Computed values

gaseous MoCpMe2⁻, triplet, anion of: (cyclopentadienyl)dimethylmolybdenum by B2GP-PLYP-D3(BJ)//ωB97X-D3(BJ) (remark: a ground state's spin is unsure) => E$_{el}$(quintet) − E$_{el}$(triplet) 0.19 eV
gaseous WHF2⁻, triplet, anion of: difluorohydridotungsten by ωB97M-V//ωB97X-D3(BJ) (remark: a ground state's spin is unsure) => E$_{el}$(quintet) − E$_{el}$(triplet) 0.22 eV
gaseous Ru(acac)⁺, triplet, cation of: (acetylacetonato)ruthenium by ωB97M-V//ωB97X-D3(BJ) => E$_{el}$(quintet) − E$_{el}$(triplet) 0.45 eV
gaseous RhOCl, name: chlorooxorhodium by r2SCAN-D4//ωB97X-D3(BJ) => E$_{el}$(quintet) − E$_{el}$(triplet) 0.33 eV
gaseous IrCl(NH2)⁺, triplet, cation of: amidochloroiridium by PBE0-D3(BJ)//ωB97X-D3(BJ) => E$_{el}$(quintet) − E$_{el}$(triplet) 0.45 eV